CsCl-type silver fluoride, +1% biaxial strain in the (001) plane by SCAN -> strain energy per atom 0.599 meV/atom, average in-plane stress (tensile positive) 1.168 GPa
WMoO6 in #38, +3% biaxial strain in the (001) plane, other dimensions held by rev-vdW-DF2 -> strain energy per atom 30.35 meV/atom, average in-plane stress (tensile positive) 12.49 GPa
Ga3AlP2As2 in #6, +1.6% biaxial strain in the (001) plane, other dimensions held by GFN1-xTB (tight binding) -> strain energy per atom 5.329 meV/atom, average in-plane stress (tensile positive) 2.272 GPa
Hg3STe2 in #156, +0.75% uniaxial strain along [0001] by PET-OMAD-S (machine-learned potential) -> strain energy per atom 0.327 meV/atom, uniaxial stress (+ tensile, − compressive) 0.435 GPa
monoclinic dicopper tin trisulfide, -0.8% biaxial strain in the (100) plane by PBE+D3 -> strain energy per atom 1.121 meV/atom, average in-plane stress (tensile positive) -1.132 GPa
TiVGe2Si2 in C2, +3.6% shear strain between [010] and [100] by PET-MAD-S 1.6 (machine-learned potential) -> strain energy per atom 6.166 meV/atom, shear stress 3.859 GPa
SnSiGe2 in P3m1, +1.2% uniaxial strain along [1-100] by PET-MAD-S 1.6 (machine-learned potential) -> strain energy per atom 0.898 meV/atom, uniaxial stress (+ tensile, − compressive) 0.992 GPa
Cd5ZnP2BiAs in #38, +3% biaxial strain in the (001) plane by MACE-MPA-0 (machine-learned potential) -> strain energy per atom 7.607 meV/atom, average in-plane stress (tensile positive) 1.429 GPa
SnSiGeO6 in #1, +0.8% biaxial strain in the (010) plane by DFT-PBEsol -> strain energy per atom 0.145 meV/atom, average in-plane stress (tensile positive) 0.424 GPa
Pt3IrAl4 in #146, +1% uniaxial strain along [0001] by PET-MAD-S 1.6 (machine-learned potential) -> strain energy per atom 0.986 meV/atom, uniaxial stress (+ tensile, − compressive) 2.084 GPa
C16 Zr2Ni in #140, +2% biaxial strain in the (001) plane by PET-OMAD-S (machine-learned potential) -> strain energy per atom 7.644 meV/atom, average in-plane stress (tensile positive) 3.357 GPa
Hf3Zr3O2 in #5, -2% biaxial strain in the (001) plane by SevenNet-l3i5 (machine-learned potential) -> strain energy per atom 8.563 meV/atom, average in-plane stress (tensile positive) -3.945 GPa